Calculated properties

Within r2SCAN+rVV10, the silver mercury indium telluride AgHg2InTe4 (I-4) is found to have a formation energy of -0.24 eV/atom.

Within r2SCAN, Fe4Al3Si (R-3m) (no spin) is found to have a formation energy of -0.16 eV/atom.

Within r2SCAN+rVV10, the calcium hafnium nitride CaHf3N4 (I4/mmm) is found to have a formation energy of -1.89 eV/atom.

Within r2SCAN, SrY2O4 (strontium yttrate) (Pnma) is found to have a formation energy of -3.63 eV/atom.

Within r2SCAN, CuNi3O6 (P-1) is found to have a formation energy of -0.95 eV/atom.

the lithium strontium ruthenium oxide LiSr3RuO6 (R-3c) was studied in r2SCAN, where its formation energy equals -2.46 eV/atom.

Within r2SCAN, the scandium magnesium cobalt boride ScMgCo4B4 (Pmmn) (NSP calculation) is found to have a formation energy of -0.39 eV/atom.

K3BaPt8 (R3m) was studied in r2SCAN, where its formation energy equals -0.47 eV/atom.